DFT results

oxygen interstitial (O_i) in a-InGaZnO4 quenched at a rate of 3 K/ps, at a site where it rests at charge 0 as a peroxide ion, with O bonded to Ga at 1.89 Å, Zn at 2.01 Å, Ga at 2.27 Å, and O bonded to Ga at 1.96 Å, Zn at 2.26 Å / HSE06 (relaxed in HSE06) (remark: a learned potential made the glass; not checked against measurements, and a related check on crystals missed; one site in one model) / transition level below conduction band (0/-1) 1.03 eV / transition level below conduction band (-1/-2) 0.97 eV / transition level above valence band (0/-2) 1.66 eV / transition level above valence band (0/-1) 1.64 eV / transition level above valence band (-1/-2) 1.69 eV